## SiH$_{3}$SiH$_{2}$ on Ni/Si-terminated NiSi(111) with 2.6 preadsorbed PF$_{3}$ per nm², surface cell area 1.16 nm²
rev-vdW-DF2 results
remark: this method missed its lab check on clean surfaces
formation energy ΔE$_{f}$ with respect to gaseous SiH$_{4}$ and H$_{2}$: -0.78 eV
weakening of adsorption relative to the clean surface (positive if weaker): 0.21 eV